Computed values

YOF [Pnma], electrons | HSE06+SOC | highest power factor over relaxation time (with a coefficient of at least 100 microvolt per K, 300 K): 3.1 ×10¹⁰ W/(m K² s)
AuAg2AsS4 [No. 82], electrons | HSE06+SOC | highest power factor over relaxation time (300 K): 1.4 ×10¹⁰ W/(m K² s) | highest power factor over relaxation time (600 K): 3.9 ×10¹⁰ W/(m K² s) | highest power factor over relaxation time (900 K): 10 ×10¹⁰ W/(m K² s)
rhombohedral perovskite AlBiO3, holes | HSE06+SOC | highest power factor over relaxation time (300 K): 24 ×10¹⁰ W/(m K² s) | highest power factor over relaxation time (600 K): 45 ×10¹⁰ W/(m K² s) | highest power factor over relaxation time (900 K): 54 ×10¹⁰ W/(m K² s)
SnBaS2 [No. 14], electrons | HSE06+SOC | highest power factor over relaxation time (300 K): 11 ×10¹⁰ W/(m K² s) | highest power factor over relaxation time (600 K): 30 ×10¹⁰ W/(m K² s) | highest power factor over relaxation time (900 K): 45 ×10¹⁰ W/(m K² s)